Computed values

r2SCAN+rVV10 run on m-Hf0.5Zr0.5O2 (101) slab in vacuum (P21/c, 8 cation layers), Hf and Zr in alternate planes, with 2 H2O taken up on each face per 41 Å² cell (remark: not checked against measurements; sensitive to the arrangement of H) finished: magnitude of the difference between its faces' vacuum levels = 0.01 eV, change in ionisation energy from the bare film (from the bulk band edge, mean of both faces) = 0.88 eV
PBEsol on r2SCAN+rVV10 geometries run on free-standing (100) film of 6 cation layers cut from body-centred tetragonal (P42/mnm) AlN, indexed on a 5.3 × 5.3 × 3.1 Å cell, 2×1 cell, with 3 H2O taken up on each face per 33 Å² cell (remark: not checked against measurements; sensitive to the arrangement of H) finished: magnitude of the difference between its faces' vacuum levels = 0.00 eV
LDA on r2SCAN+rVV10 geometries run on 6-cation-layer (01-11) free-standing slab of La2O3 in the hexagonal P-3m1 phase, indexed on a 3.9 × 3.9 × 6.1 Å cell, 2×1 cell, with 8 H2O taken up on each face per 55 Å² cell (remark: not checked against measurements; some molecules are loosely bound and turn easily; sensitive to the arrangement of H) finished: magnitude of the difference between its faces' vacuum levels = 0.00 eV
r2SCAN on r2SCAN+rVV10 geometries run on a free-standing (110) film of 6 cation layers cut from tetragonal (P42/nmc) ZrO2, indexed on a 3.6 × 3.6 × 5.2 Å cell, with 1 × (3 O replaced by 2 N) on each face per 26 Å² cell (remark: not checked against measurements; it may have no barrier to the lower form; only metastable) finished: magnitude of the difference between its faces' vacuum levels = 0.01 eV